compound, space group, system, theory, remark, workfunction [eV]
Zn2ZrGe2(001) slab, "Cmcm, orthorhombic", 3.8 Å slab, r²SCAN, -, 4.4
Co2Pt, -, "(110) thin film, parent-cubic {100} orientation, with a thickness of about 7 Å", LDA, -, 5.4
MoPt4(100) slab, "I4/m, tetragonal", 9.3 Å slab, HISS, -, 5.3
NbSn2S6, P-31m, "sheet, 2 layers", HSE06+D3(BJ), "doubtful: the cells may differ in a second way, such as a distortion that only some of them made, so their differences needn't come from the stated change", 6.0
Ti3Co5Al2(101) slab, "P4/mmm, tetragonal", 11.4 Å slab, BEEF-vdW, -, 4.0
Zr3As2, -, "(001) film, about 10 Å thick, with Ti for the outermost Zr", HSE, doubtful, 3.8
SrPd2In(11-20) slab, "R-3m, rhombohedral", 11.5 Å slab, r2SCAN+SOC, -, 3.6
ZrCo4Ge6(001) slab, "I-42m, tetragonal", 8.5 Å slab, N12, -, 4.6